Compound	Symmetry	Method	Electron effective mass m* [m0]
HfSnF₆	Fm-3m	DFT-r2SCAN	0.90
FeGeF₄	Pmn2₁	r²SCAN+U	1.20
BaFeSn₂F₈	P-1	r²SCAN+U	1.10
C3H4N8O4	P-1	r²SCAN+rVV10	9.40
C₁₂H₁₆Br₂N₄NiO₄	P2₁/c	r²SCAN+rVV10	4.10
K₅Se₃	I4/m	r²SCAN+rVV10	0.44
Cs₂YPuSe₄	P2/m	r²SCAN+rVV10	9.90
C11H13N2O2PS	P-1	r²SCAN+rVV10	22.00
Bi4CoAl7O18	P2	r²SCAN+U	1.40
C₁₃H₁₈N₂O₂S	P-1	r²SCAN+rVV10	4.30
SrSnTeO₆	P-31c	DFT-r2SCAN	0.45
K4P2Se6·4H2O	Cmce	DFT-r2SCAN	0.69